Computed values

* CaMg5Pt2 in Immm: r2SCAN electric field gradient (EFG) Vzz at calcium nuclei 3.82 ×10²¹ V/m², Ca quadrupolar asymmetry parameter ηQ 0.08, unsigned quadrupole coupling constant (QCC) of Ca 3.77 MHz, highest pure quadrupole resonance frequency of calcium 0.806 MHz
* Ti3VC3 in Cmcm: r2SCAN B0 214 GPa